Simulation summary

| compound | symmetry | system | theory | remark | result |
|---|---|---|---|---|---|
| SnGa4O7 | Pmn21, orthorhombic | mobile electrons | HSE06 + SOC | - | thermopower at 900 K for a doping level of 1e+18 cm⁻³ -605 uV/K; thermopower at 900 K for a doping level of 1e+19 cm⁻³ -408 uV/K; thermopower at 900 K for a doping level of 1e+20 cm⁻³ -218 uV/K; thermopower at 900 K for a doping level of 1e+21 cm⁻³ -80 uV/K |
| Cd2OTe | I-42d | - | r2SCAN meta-GGA | - | computed band gap 0.07 eV |
| Cd4TeSe3 | Pmm2, orthorhombic | - | r2SCAN + SOC | The undoped crystal's own electrons and holes change the coefficient by 10 μV/K or more up to 10¹⁸ per cm³ at 900 K, and the second set's often at heavier doping and lower temperature too. Those values hang on the gap, and on giving electrons and holes the same relaxation time. r2SCAN usually makes a gap too narrow. HSE06 gives these bands a gap of 1.16 eV | thermoelectric power of the undoped crystal parallel to the a axis at 600 K -244 uV/K; thermoelectric power of the undoped crystal parallel to the a axis at 900 K -174 uV/K; intrinsic Seebeck coefficient along the b axis at 600 K -661 uV/K; intrinsic Seebeck coefficient along the b axis at 900 K -446 uV/K; Sc (undoped, 600 K) -556 uV/K; Sc (undoped, 900 K) -378 uV/K |
| PrPtAl | Pnma | - | r2SCAN meta-GGA | - | percent expansion of the a axis for 1% volume expansion 0.31; relative change in lattice constant b (%) for a volume expansion of 1% 0.33; percentage lattice strain Δc/c at 1% volume dilatation 0.36 |
| GaBe2CuTe4 | I-42m, tetragonal | mobile electrons | r2SCAN + SOC | The undoped crystal's own electrons and holes change the coefficient by 10 μV/K or more up to 10¹⁸ per cm³ at 900 K, and the second set's often at heavier doping and lower temperature too. Those values hang on the gap, and on giving electrons and holes the same relaxation time. r2SCAN usually makes a gap too narrow. HSE06 gives these bands a gap of 1.37 eV | thermopower at 600 K for a doping level of 1e+18 cm⁻³ -457 uV/K; thermopower at 600 K for a doping level of 1e+19 cm⁻³ -264 uV/K; thermopower at 600 K for a doping level of 1e+20 cm⁻³ -107 uV/K |
| AuPtF6 | P-1, triclinic | - | r2SCAN meta-GGA | - | energy above the convex hull 0.0 meV atom⁻¹; cohesive energy of the solid 3.11 eV per atom; calculated density 7.52 g/cm³; formation energy with SOC -1.332 eV per atom |
| SrFeAs2O8 | C2/m, monoclinic | - | r2SCAN+U | has imaginary modes; without LO-TO splitting | top zone-centre optical mode 902 cm⁻¹ |
| Mg4TeSe2S | P-4m2, tetragonal | at T = 600 K | r2SCAN+rVV10 | - | phonon frequency at 50% of cumulative κ_lat (grain size 100 nm) 59 cm⁻¹; phonon frequency at 90% of cumulative κ_lat (grain size 100 nm) 126 cm⁻¹ |
| Ti6Ba2O13 | C2/m, monoclinic | - | r2SCAN+U | without LO-TO splitting | top zone-centre optical mode 838 cm⁻¹ |
| Au3Tb3Sb4 | I-43d, cubic | - | r2SCAN meta-GGA | - | εs 30.4 |
| SnGeTe2 | R3m, rhombohedral | p-type transport | HSE06 + SOC | - | (PF/τ)_max (300 K) 3.7 ×10¹⁰ W/(m K² s); (PF/τ)_max (600 K) 12 ×10¹⁰ W/(m K² s); (PF/τ)_max (900 K) 20 ×10¹⁰ W/(m K² s) |
| BaTeF6 | Fdd2 | - | r2SCAN meta-GGA | - | εs 7.9 |